First-principles data

[HSE06] rhombohedral PdNi3(11-20) surface (R-3m), 5.1 Å thick film: work function φ = 4.2 eV
[PBEsol] rhombohedral NiF3(11-20) surface (R-3), 7.2 Å thick film: surface formation energy = 0.7 J m⁻²